compound; space group; method; remark; highest optical phonon frequency at Γ [cm⁻¹]
tungsten trioxide (WO₃); #14; r2SCAN; without LO-TO splitting; 1072